r²SCAN gives SrV<sub>2</sub>O<sub>6</sub> (C222) a refractive index for light polarized along the a axis of 1.954, a refractive index for light polarized along the b axis of 1.910 and a refractive index n<sub>c</sub> (E ∥ c) of 1.868.